Simulation summary

Ca₃BN₃ (space group P4/mmm, No. 123) (for T = 300 K) was studied in r2SCAN, where its third-order force as a percentage of the second-order force for classical thermal displacements equals 17, its percentage of the inverse lifetime of heat-carrying phonons due to four-phonon collisions equals 17 and its wave-like tunneling share of κL in percent equals 2. Within r2SCAN, BaLaAlO₄ (space group P2₁2₁2₁, No. 19) (for T = 300 K) is found to have a third-order force as a percentage of the second-order force for classical thermal displacements of 16, a percentage of the inverse lifetime of heat-carrying phonons due to four-phonon collisions of 6 and a wave-like tunneling share of κL in percent of 17.